First-principles data

Y2ZrNiCu2Al3 [Amm2] / r²SCAN / ε_1 at 633 nm: 0.56 / imaginary permittivity ε″ at 633 nm: 19